r2SCAN gives Mn4Rh6CuAuIn4 [P21] a maximum magnetic moment on an individual atom of 4.05 μ_B, a saturation magnetization of 0.85 T, a magnitude of the spin polarization at the Fermi level of 5 % and a min(E_non-FM) − E_FM of 5 meV per magnetic atom.
r2SCAN predicts that a neutral Sc vacancy defect in Sc8Pt24B [P63mc] (Sc-rich) has a formation energy E_f of 5.43 eV.
PBEsol predicts that a LiRuAl2(331) slab [Fm-3m] has a surface formation energy of 1.56 J m-2.
r2SCAN predicts that a neutral Y vacancy in Y7Co6Al5 [Pmc21] has a change in total supercell magnetisation on introducing a vacancy of 1.12 μ_B.